r2SCAN+rVV10 run on stack of two identically oriented WSe2 monolayers gliding from the AbA BcB to the AbA CaC arrangement, at +1% biaxial strain, sites lettered from the bottom, anions in capitals (remark: not checked against measurements) finished: maximum interlayer shear stress = 413 MPa, monolayer 2D elastic constant C11 = 123.1 N/m, monolayer 2D elastic constant C12 = 24.7 N/m
DFT-LDA run on bilayer of WSSe (S-W-Se from the bottom) on MoSSe (Se-Mo-S from the bottom) sliding from AbA BaB to AbA CbC stacking, sites lettered from the bottom, anions in capitals, strained to a common lattice (remark: not checked against measurements) finished: maximum interlayer shear stress for sliding out of AbA BaB stacking = 648 MPa